DFT results

## Bi5O7(NO3) (space group P21/c), Pb on Bi's site, site 4e at 0.3 0.56 0.41, in equilibrium with the phases into which the crystal would decompose
r²SCAN with HSE06 band edges results
defect formation energy E^f for a mid-gap Fermi level: 0.04 eV

## Cs3Pm3PuS8 (space group R-3m)
r²SCAN+rVV10 results
Pu-site m_spin magnitude (incl. SOC, excl. 4f moments): 3.78 Bohr magnetons

## BaSr2Zn2 (space group No. 12)
r²SCAN results
Vzz(Ba): -10.0 ×10²¹ V/m²
Ba-site field-gradient asymmetry parameter: 0.11
magnitude of CQ(Ba): 57.2 MHz
frequency of the uppermost Ba NQR line: 28.6 MHz
Vzz(Sr): -2.91 ×10²¹ V/m²
Sr-site field-gradient asymmetry parameter: 0.94

## La4Sn2As (space group No. 122)
r²SCAN results
spin-wave bandwidth: 183 meV